1. [MoO(OH)₃(H₂O)](aq), distorted trigonal bipyramidal, doublet: ωB97M-V/SMD//B3LYP-D4 with no outer waters Wiberg bond order from Mo to oxo 1.79, lowest Wiberg bond order from Mo to hydroxide 0.72, highest Wiberg bond order from Mo to hydroxide 0.76, Wiberg bond order from Mo to water 0.29